According to HSE12+SOC, Pt7Zr [Fm-3m] has a density of states within about 0.2 eV of the Fermi energy of 0.622 states/eV per atom.

According to DFT-PBEsol, SnIn [P4/mmm] (-2% uniaxial deformation along [100]) has a density of states within about 0.2 eV of the Fermi energy of 0.488 states/eV per atom and a mean magnitude of the group velocity on the Fermi surface of 11.61 10⁵ m/s.

According to DFT-PBEsol, Si2GeSn [P3m1] has a density of states within about 0.2 eV of the Fermi energy of 0.150 states/eV per atom.

At the MS0 level, Sn6SiC [P3m1] shows a density of states within about 0.2 eV of the Fermi energy of 0.258 states/eV per atom.

At the DFT-HSE06 level, SnCdLi2 [F-43m] shows a density of states within about 0.2 eV of the Fermi energy of 0.051 states/eV per atom, a VRH shear modulus G of 25.89 GPa, a Young's modulus E in the Hill approximation of 64.55 GPa, an elastic stiffness coefficient c11 of 55.55 GPa, an elastic stiffness coefficient c12 of 35.96 GPa and an elastic stiffness coefficient c44 of 48.44 GPa.

According to DFT (LDA), WGe [P2_13] has a density of states within about 0.2 eV of the Fermi energy of 0.606 states/eV per atom.

At the r2SCAN+D3(BJ) level, Sn2Cu2Ca [C2/m] (uniaxial [001] strain of -1.5%, laterally clamped) shows a density of states within about 0.2 eV of the Fermi energy of 0.351 states/eV per atom, an E(ε) − E(0) of 2.093 meV/atom and a stress along the uniaxial loading direction (positive for tension) of -2.176 GPa.

According to DFT-HSE06, Ca2Rh2Mg [Immm] has a density of states within about 0.2 eV of the Fermi energy of 0.293 states/eV per atom.